First-principles data

crystal  symmetry  functional  calculated least direct gap [eV]
PtSiSb  Pbca  DFT (r2SCAN)  0.39
lithium aluminum disulfide (LiAlS2)  P2_12_12_1  DFT (r2SCAN)  4.58